Simulation summary

Crystal & Symmetry & System & Functional & Remark & Result \\
\hline
ordered Ga$_{0.25}$Al$_{0.75}$P & P$\bar{4}$3m, #215 & Au at the Al position, an ordered alloy & DD-RSH-CAM & spin-orbit coupling matters here, and is left out; less sure for a partly filled d or f shell & trap level E$_t$ − E$_v$ (+/0) 0.35 eV; trap depth E$_c$ − E$_t$ (+/0) 2.11 eV; trap level E$_t$ − E$_v$ (0/−) 1.03 eV; trap depth E$_c$ − E$_t$ (0/−) 1.43 eV; trap level E$_t$ − E$_v$ (−/2−) 1.48 eV; trap depth E$_c$ − E$_t$ (−/2−) 0.99 eV \\
uncovered (110) surface of TiO$_2$ with the rutile structure & - & ordered monolayer of the carboxylic acid C19H38O2 (R-COOH → RCOO* + H*, R = octadecyl, H* on a surface anion), 2.61 molecules per nm², 1 per cell & rev-vdW-DF2 & not checked against measurements; sensitive to the slab's thickness & SAM formation energy per molecule vs the unfunctionalized surface and gas-phase precursor (negative if exothermic) -3.09 eV; areal reaction energy ΔE/A (uncoated surface and gas as reference, ΔE < 0 favorable) -8.1 eV/nm² \\
subsurface interstitial S under the Si-terminated NiSi2(111) surface & - & 2.0 S atoms/nm², most stable site up to 2.58 Å deep & rev-vdW-DF2 & a host atom moved far off its site; metastable, as a structure with a displaced host atom lies lower & smallest of the three sulfur vibration frequencies in the rigid-lattice approximation 218 cm^-1; S vib. freq. (fixed host, 2nd highest of 3 modes) 354 cm^-1; highest of the three vibrational frequencies of S (host atoms fixed) 363 cm^-1 \\
amorphous Ti60Al15N25 & - & melt-quenched & r2SCAN on PBEsol geometries & a learned potential made the glass & density of states at the Fermi level 0.66 states/(eV atom) \\
reaction of aqueous OH⁻ with Si(SiH$_3$)$_3$-Cl (a cluster model of Si after halogen etching) that breaks the Si-Cl bond & - & no further explicit waters, etchant at 1 mol/L, direct path with no adduct & PBE0-D3(BJ)/SMD//B3LYP-D4 & this method missed its lab check; the change with temperature is unreliable; rough, as its top isn't a saddle; with so few waters the barrier may be far off & decadic logarithm of the Eyring–Polanyi rate per bond in s⁻¹ at 80 °C with etchant at 1 mol dm⁻³ 8.4 \\
amorphous In-Zn oxide (In:Zn = 1:3) & - & O atom (bonded to 1 In and 3 Zn; 3.33 Å from the defect) at interstitial H (charge -1; as a hydroxyl; nearest metals In at 2.6 Å, Zn at 2.7 Å, In at 2.7 Å, Zn at 2.9 Å and Zn at 2.9 Å) & r2SCAN & such values missed their lab check; a learned potential made the glass; it may ionize in a larger cell; metals trap two of the electrons, and in HSE06 such forms are almost never as stable as charge +1; includes a lasting rearrangement of the glass; the sign means little, as η is near 1 & nuclear quadrupole coupling constant C_Q of ¹⁷O 2.32 MHz; η (EFG) 0.90 \\
Mg at the coincidence boundary between Ru (0001) and WC-prototype TaN (0001) terminated by Ta & - & one solute atom per 1.01 nm², matched at 16:13 surface cells, rotated by 13.9°, TaN strained by 2.2% and 2.2% & RPBE & the same calculation in r2SCAN missed its lab check; an idealized interface, with no sites tried inside the TaN; the conductor would break within itself first & change in Griffith work of interfacial separation per solute atom (Rice-Wang, negative if embrittling), solute on the ruthenium fracture surface -1.24 eV \\
amorphous Ga-Zn oxide (Ga:Zn = 1:5) & - & O atom (of a hydroxyl; neighbours Zn at 1.95 Å (which has 4 O), Zn at 2.03 Å (4 O); H at 0.967 Å; 0.97 Å from the defect) at interstitial H (charge -1; as a hydroxyl; nearest metals Zn at 2.5 Å, Zn at 2.5 Å, Zn at 3.3 Å, Zn at 3.4 Å and Zn at 3.6 Å) & LAK ΔSCF on r2SCAN geometries & a learned potential made the glass; it may ionize in a larger cell; metals trap two of the electrons, and in HSE06 such forms are almost never as stable as charge +1; without the cell's charged background, about 0.2 eV higher per unit of positive charge & oxygen 1s core-level binding energy minus its mean value in the film without defects 0.76 eV \\
surface reaction SiH$_2$I$_2$* ⟶ SiHI$_2$* + H* over Si-terminated MnP-type RhSi (011) (b < a < c) bearing 12.6 Si per nm² of precoverage & - & 1.58 nm² cell & RPBE//rev-vdW-DF2 & the search may have missed a lower arrangement of the layer; the reactant is unbound in this method, so this means little & energy barrier for the surface reaction from the adsorbed initial state 0.48 eV \\
α-Bi$_2$Se$_3$ & - & Si at the Bi position & r2SCAN+rVV10 with HSE06 band edges & this method missed its lab check & highest stable charge state 1 e; lowest stable charge state 0.00 e \\
LiNbO3-type LiTaO$_3$ & - & Er at the Ta position & DD-RSH-CAM & 4f levels left out & trap level E$_t$ − E$_v$ (4+/3+) 1.29 eV; trap depth E$_c$ − E$_t$ (4+/3+) 5.25 eV; trap level E$_t$ − E$_v$ (3+/2+) 1.95 eV; trap depth E$_c$ − E$_t$ (3+/2+) 4.60 eV; trap level E$_t$ − E$_v$ (2+/−) 2.13 eV; trap depth E$_c$ − E$_t$ (2+/−) 4.41 eV \\
a-Si$_3$N$_4$ with 4.3 NH$_2$/nm² and 4.3 NH/nm² & - & etch step (*N)SiF3 + HF(g) + NH3(g) → *NH + NH3(g) + SiF4(g) (HF breaking the last Si-N back bond, with NH3 as the proton's relay; once the site has reacted with 2 HF), at the Si that starts bonded to F at 1.58, F at 1.58, F at 1.58 and N at 1.67 Å, whose 1.67 Å bond breaks, 1.16 nm² cell & transition-state theory on RPBE//r2SCAN+rVV10 & r2SCAN+rVV10 missed its lab check on barriers; its edge-sharing tetrahedra may be unusually reactive; one patch of a glass that a learned potential made; one site of one small amorphous model; the surface is metastable, as it has a lower form; this method's largest rise lies between other states & log10 of the barrier-crossing rate constant in s⁻¹, from an intermediate, at 25 °C 1.9 \\